First-principles data

| formula | space group | system | functional | calculated band gap [eV] |
|---|---|---|---|---|
| rhombohedral VPbO2 | R-3m, No. 166 | -2% uniaxial strain along [11-20] | BEEF-vdW | 0.00 |
| monoclinic Na2YBiTe2Se2 | P2/m, No. 10 | - | hybrid DFT (HSE06) | 2.21 |